Simulation summary

Compound & Space group & Theory & Wavelength (dip in reflectance) [nm] & Reflectance (dip in reflectance) [%] \\
\hline
Nb4Zn5 & I4/mmm, no. 139 & r2SCAN meta-GGA & 430 & 49 \\
Ti2Pd2Cu2GaAl & P-4m2 & r2SCAN meta-GGA & 500 & 39 \\
La5RuSn2 & Pbam, no. 55 & r2SCAN meta-GGA & 570 & 48 \\
Y2ZrIr3 & P-3m1 & r2SCAN meta-GGA & 400 & 36 \\
In12GeBi3 & P4/mmm, no. 123 & r2SCAN meta-GGA & 600 & 79 \\
LuCu4Al8 & I4/mmm, no. 139 & r2SCAN meta-GGA & 660 & 65 \\
Ca5Zn4Ga & P4/mmm, no. 123 & r2SCAN meta-GGA & 620 & 48 \\
Ca3AuSn3Bi2 & P-62m, no. 189 & r2SCAN+rVV10 & 640 & 47 \\
YZr2Zn3 & P4/mmm, no. 123 & r2SCAN meta-GGA & 410 & 46 \\
Ir2Si3 & P63/mmc, no. 194 & r2SCAN meta-GGA & 580 & 42 \\
TiAu4 & Immm, no. 71 & r2SCAN meta-GGA & 480 & 49 \\
CaNiCu2Ga4 & R-3m, no. 166 & r2SCAN meta-GGA & 510 & 47 \\
Y2TiIr3Si4 & P-4m2, no. 115 & r2SCAN meta-GGA & 490 & 39 \\
SrPd3As & P4/nmm, no. 129 & r2SCAN meta-GGA & 430 & 43 \\
SrCu2GeP & I4mm, no. 107 & r2SCAN meta-GGA & 530 & 39 \\
Sc5Ni2Ge & I4/mcm, no. 140 & r2SCAN meta-GGA & 490 & 44 \\